Simulation summary

w-AlN with mutually compensating cation and nitrogen vacancies (4.17% and 4.17% of the respective sublattices), no applied stress, Al₄₆N₄₆ supercell, polarization reversed uniformly by way of the layered hexagonal phase / HSE06 on r²SCAN+rVV10 geometries / calculated band gap Eg (at the transition state) 2.67 eV